Crystal, Symmetry, Case, Functional, Remark, Result, measured
orthorhombic titanium tantalum silicide TiTaSi4 (100) surface, Pmma, film thickness 7.1 Å, PW91, doubtful: it includes the strain energy of another functional's geometry, surface formation energy 1.39 J/m2, -
hexagonal zirconium manganese nickel telluride Zr12MnNiTe4, P-62m, -, PBE, -, crystallographic density Dx 7.434 g/cm3; average distance from each atom to its closest neighbor 2.812 angstrom; cell length a 7.811 angstrom; lattice constant c 7.265 angstrom; mean Mn–neighbor distance (6 nearest neighbors) 2.583 angstrom; mean Ni–neighbor distance (6 nearest neighbors) 2.640 angstrom, -
HfZrTi2N4, R-3m, "(11-20) surface, 4.7 Å film", PBE, -, density of states N(E) averaged over approximately EF ± 0.2 eV 0.599 states/eV per atom, -
tetragonal cobalt zirconium silicide Co2ZrSi2, I4/mmm, "Sb at the Si position, site fraction 1/10", PBEsol, -, density of states N(E) averaged over approximately EF ± 0.4 eV 0.615 states/eV per atom, -
orthorhombic hafnium zirconium oxide HfZrO4 (010) surface, Pmmn, film thickness 3.6 Å, PBEsol, -, surface formation energy 0.99 J/m2, -
tetragonal Hf3CN2, I4/mmm, "neutral interstitial O, supercell size: 30 atoms, reference: pure elements", r2SCAN+D3(BJ), -, ΔEf 0.06 eV, -
trigonal hafnium tantalum carbide HfTa2C3, P-3m1, -, PBEsol, -, E_form -0.82 eV atom⁻¹, -
rhombohedral magnesium oxide MgO, R-3m, -2.4% biaxial strain in the (111) plane, PBE, -, calculated largest Eg near the Fermi energy 4.777 eV; calculated HOMO-LUMO gap 4.777 eV, "unstrained MgO (magnesia, Fm-3m): band gap = 7.8 eV"
GeSb2Te4, R3m, "sheet, 1 layer", LDA, doubtful, E_vac − E_VBM 5.41 eV, -
rhombohedral Zn2SSe, R3m, -, PBE+D3(BJ), -, calculated Eg^dir 1.516 eV, -
monoclinic Hf4Zr2C3N3, Cm, "neutral vacant N site (site 3 of 3), supercell of 24 atoms", r²SCAN, -, mean radial shift ⟨Δr⟩ of the defect's first neighbours (negative if inward) 0.037 angstrom; largest displacement magnitude among host-lattice atoms 0.046 angstrom, -
tetragonal WCu intermetallic, P4/mmm, -, PET-OMAD-S (machine-learned potential), -, E_form 0.32 eV atom⁻¹, -
orthorhombic HInO2 (100) surface, Pmn2_1, film thickness 6.6 Å, MACE-MPA-0 (machine-learned potential), -, surface formation energy 1.06 J/m2, -
monoclinic platinum lithium silver hydride Pt2Li3AgH4, C2, -, PBEsol, doubtful, mean Li NN distance 2.125 angstrom, -
orthorhombic titanium tin oxide TiSn3O8, C222, "neutral vacant O site (site 2 of 3), supercell size: 36 atoms, reference: pure elements", SevenNet-0 (machine-learned potential), -, ΔEf 3.66 eV, -
orthorhombic thallium vanadium oxide TlVO3 (010) surface, Pbcm, film thickness 11.0 Å, AM05, -, calculated band gap 2.72 eV, -
TaNbO5, Pm, -, PBE0@PBE, -, calculated largest Eg near the Fermi energy 4.350 eV; calculated HOMO-LUMO gap 4.350 eV, -
monoclinic La3YTa2Nb2O16, C2, -, HSE06, doubtful: it includes the strain energy of another functional's geometry, mixing enthalpy with respect to C2 La2TaNbO8 and C2 Y2TaNbO8 9.348 meV/atom, -
Mo3S4SeTe, Cm, -, r2SCAN+D3(BJ), -, average interlayer spacing 6.480 angstrom, -
Ta2Sn2Se7S, -, sheet, PBEsol, -, average distance from each atom to its closest neighbor 2.567 angstrom; distance between the outermost atomic planes 3.173 angstrom; cell length a 7.188 angstrom; lattice parameter b 13.44 angstrom; mean S–neighbor distance (3 nearest neighbors) 2.548 angstrom; mean Se–neighbor distance (3 nearest neighbors) 2.670 angstrom, -
TiPtSe3Te, -, "As at the Te position in a sheet, site fraction 1/6", PBE, doubtful, WF 4.51 eV, -
rhombohedral GeTe, -, "neutral antisite Ge on the Te sublattice, supercell of 32 atoms", PBEsol, -, maximum site-projected spin moment 0.004 Bohr magnetons, -
rhombohedral SnSiGe2, R3m, "Al at the Sn position, site fraction 1/7", PBEsol, -, cell length a 4.080 angstrom; lattice constant c 20.33 angstrom; mean dopant–neighbour distance over the 4 closest atoms 2.457 angstrom; lattice volume change on a per-atom basis -1.611 %, -
Ge4TeS3, -, two-dimensional crystal, PBEsol, doubtful: it includes the strain energy of another functional's geometry, E_mix (reference: GeS and GeTe sheets of the same type) 29.77 meV/atom, -
hexagonal BN, P-6m2, "two-dimensional crystal, 2-layer-thick film", non-SCC DFTB+LJ (tight binding), -, orientationally averaged effective hole mass (harmonic average) 0.652 m0, -
monoclinic WMoS2Se2, Pm, "two-dimensional crystal, 1-layer-thick film", LDA, doubtful, E_vac − E_VBM 6.17 eV, -
A-type Sc2O3 (0001) surface, -, film thickness 11.1 Å, PBE, -, EA 3.12 eV, -
Föppl-structure LiO, -, "neutral vacant Li site (site 1 of 2), 32-atom supercell, Li-rich conditions", PBEsol, -, ΔEf 3.51 eV, -
trigonal gallium aluminum phosphide GaAlP2 (11-20) surface, P3m1, film thickness 11.5 Å, SCAN, doubtful: it includes the strain energy of another functional's geometry, surface formation energy 0.91 J/m2, -
monoclinic yttrium gallium aluminum nitride YGaAlN3, Cm, -, MACE-MPA-0+D3(BJ) (machine-learned potential), -, arithmetic mean of the Voigt and Reuss shear moduli 66.27 GPa; Young's modulus (Voigt–Reuss–Hill average) 174.9 GPa, -
tetragonal Ba4Zr2SnPbO12, I4/mmm, -, PBEsol, doubtful, orientationally averaged effective hole mass (harmonic average) 1.285 m0, -
monoclinic Ga2O3 (100) surface, -, film thickness 11.8 Å, PBE, doubtful: it includes the strain energy of another functional's geometry, surface formation energy 0.39 J/m2, -